DFT results

Formula; Space group; experiment; Functional; Result
BaMoO3; #225; BaMoO3 (cubic perovskite, Pm-3m): density = 7.08 g/cm³ (theoretical density); r2SCAN+U; mass density 6.82 g/cm³
Cr2VS3; #193; -; r2SCAN; "mass density 4.36 g/cm³; atomisation energy per atom 4.42 eV/atom; electronic density of states at the Fermi level N(EF) 0.398 per eV per atom"
Co12Pt4C; #229; -; r2SCAN; "mass density 12.64 g/cm³; atomisation energy per atom 5.12 eV/atom; electronic density of states at the Fermi level N(EF) 0.871 per eV per atom"
Fe2As2O7; #1; -; r2SCAN+U; mass density 4.57 g/cm³
LiReO4; R-3m; LiReO4 (P-1): density = 4.81 g/cm³; PBE; "mass density 3.15 g/cm³; energy above the convex hull of competing phases 13 meV per atom; atomisation energy per atom 5.58 eV/atom"
ε-Cu3Sb; Pmmn; -; r2SCAN; "mass density 8.90 g/cm³; energy above the convex hull of competing phases 101 meV per atom; atomisation energy per atom 3.46 eV/atom; electronic density of states at the Fermi level N(EF) 0.25 per eV per atom"
KOsWO6; #74; -; r2SCAN+rVV10; "mass density 6.40 g/cm³; energy above the convex hull of competing phases 45 meV per atom; atomisation energy per atom 5.76 eV/atom"
SrAg; Pnma; SrAg (orthorhombic, Pnma): density = 5.13 g/cm³ (X-ray diffraction); r2SCAN; "mass density 5.14 g/cm³; energy above the convex hull of competing phases -34 meV per atom; atomisation energy per atom 2.62 eV/atom; electronic density of states at the Fermi level N(EF) 0.57 per eV per atom"
LiCrVTe3; #36; -; r2SCAN+rVV10; "mass density 6.06 g/cm³; energy above the convex hull of competing phases 33 meV per atom; atomisation energy per atom 3.64 eV/atom; electronic density of states at the Fermi level N(EF) 0.23 per eV per atom"
Co2NiSi; Fm-3m; -; r2SCAN; "mass density 8.01 g/cm³; energy above the convex hull of competing phases 72 meV per atom; atomisation energy per atom 4.94 eV/atom; electronic density of states at the Fermi level N(EF) 0.95 per eV per atom"
Fe3Ir; #194; -; PBE; "mass density 12.38 g/cm³; energy above the convex hull of competing phases 8 meV per atom; atomisation energy per atom 5.56 eV/atom; electronic density of states at the Fermi level N(EF) 0.98 per eV per atom"
MnRhSi; #62; -; r2SCAN; "mass density 7.40 g/cm³; energy above the convex hull of competing phases -86 meV per atom; atomisation energy per atom 5.17 eV/atom; electronic density of states at the Fermi level N(EF) 0.26 per eV per atom"
Ni7Ti2O11; C2/m; -; r2SCAN+U; mass density 5.56 g/cm³
NiFeF5; #2; -; r2SCAN; "mass density 4.37 g/cm³; energy above the convex hull of competing phases 34 meV per atom; atomisation energy per atom 4.39 eV/atom"
Li8Sr2Ga9; #166; -; r2SCAN; "mass density 4.10 g/cm³; energy above the convex hull of competing phases 92 meV per atom; atomisation energy per atom 2.53 eV/atom; electronic density of states at the Fermi level N(EF) 0.30 per eV per atom"
15R-zinc(II) sulfide; -; "ZnS (hexagonal, P63mc): density = 4.09 g/cm³; ZnS (phase not stated): cohesive energy = 145.8 kcal/mol (atomization energy per formula unit)"; r2SCAN+rVV10; "mass density 4.18 g/cm³; energy above the convex hull of competing phases -570 meV per atom; atomisation energy per atom 3.35 eV/atom"